Crystal & Case & Method & Calculated bandgap energy [eV] \\
\hline
orthorhombic perovskite potassium niobium oxide & +2% biaxial strain in (100), no Poisson relaxation & HSE06@PBE & 4.05 \\